Task: estimate the GGA-PBE result for ordered TiSi0.75Ge0.25 [P2/m] ((100)-plane biaxial strain: +1%).
Answer: density of states within about 0.2 eV of the Fermi level 0.524 states/eV per atom, energy relative to the unstrained cell 2.110 meV/atom and mean in-plane stress, positive in tension 2.305 GPa

Q: What does LDA give for Sn [Imma] ((001)-plane biaxial strain: -4.5%, cell clamped out of plane)?
A: The density of states within about 0.2 eV of the Fermi level is 0.395 states/eV per atom and the mean Fermi velocity is 13.74 10⁵ m/s.

Task: estimate the LDA result for NiRu [R-3m].
Answer: density of states within about 0.2 eV of the Fermi level 1.250 states/eV per atom and mean Fermi velocity 3.874 10⁵ m/s

Task: estimate the AM05 result for TaMoC2 [P4/mmm] (+2% uniaxial strain along [110], other dimensions held).
Answer: density of states within about 0.2 eV of the Fermi level 0.454 states/eV per atom, energy relative to the unstrained cell 9.479 meV/atom and uniaxial stress, positive in tension 13.87 GPa

Q: What does revTPSS give for WMoGeSi3 [P4mm] (+1% biaxial strain in the (001) plane)?
A: The density of states within about 0.2 eV of the Fermi level is 0.102 states/eV per atom.

Q: What does LDA give for Ru3Cu [Pmm2] (in the unit cell of Ru3Pt)?
A: The density of states within about 0.2 eV of the Fermi level is 1.358 states/eV per atom and the mean Fermi velocity is 2.589 10⁵ m/s.

Q: What does LDA (VWN) give for Pt4Zn3Ge3 [P2/m]?
A: The density of states within about 0.2 eV of the Fermi level is 0.278 states/eV per atom.

Task: estimate the GGA-PBE result for Hf2Au3In3 [Amm2].
Answer: density of states within about 0.2 eV of the Fermi level 0.487 states/eV per atom

Task: estimate the GGA-PBEsol result for TiSi [Cmmm] (+3% biaxial strain in the (010) plane).
Answer: density of states within about 0.2 eV of the Fermi level 0.507 states/eV per atom and mean in-plane stress, positive in tension 3.878 GPa

Q: What does PBE+D3(BJ) give for NiSbTe4 [P2/m] ((010)-plane biaxial strain: +0.8%)?
A: The density of states within about 0.2 eV of the Fermi level is 0.593 states/eV per atom, the energy relative to the unstrained cell is 1.094 meV/atom and the mean in-plane stress, positive in tension is 0.824 GPa.

Task: estimate the GGA-PBE result for Fe3CoB4 [Pm] (+1% uniaxial strain along [001]).
Answer: density of states within about 0.2 eV of the Fermi level 0.683 states/eV per atom, spin polarisation near the Fermi level -69.86 %, largest spin moment on one atom 1.330 μB, energy relative to the unstrained cell 0.533 meV/atom and uniaxial stress, positive in tension 2.292 GPa

Task: estimate the GGA-PBE result for 1T-PtSe2 [P-3m1] (+1% biaxial strain in the (0001) plane).
Answer: density of states within about 0.2 eV of the Fermi level 0.232 states/eV per atom and mean Fermi velocity 4.829 10⁵ m/s

Q: What does rev-vdW-DF2 give for PbTiO2Te [Pmm2]?
A: The density of states within about 0.2 eV of the Fermi level is 0.107 states/eV per atom.

Q: What does AM05+SOC give for CsCl-type ScRu?
A: The density of states within about 0.2 eV of the Fermi level is 0.923 states/eV per atom and the mean Fermi velocity is 5.110 10⁵ m/s.

Q: What does GGA-PBE give for PdFe [Pm-3m] (remark: not the ground state)?
A: The density of states within about 0.2 eV of the Fermi level is 1.415 states/eV per atom, the mean Fermi velocity is 2.768 10⁵ m/s, the spin polarisation near the Fermi level is -84.64 %, the elastic constant C11 is 118.7 GPa, the elastic constant C12 is 176.3 GPa and the elastic constant C44 is 65.17 GPa.

Task: estimate the GGA-PBEsol result for PtCuAl [F-43m].
Answer: density of states within about 0.2 eV of the Fermi level 0.407 states/eV per atom and mean Fermi velocity 8.935 10⁵ m/s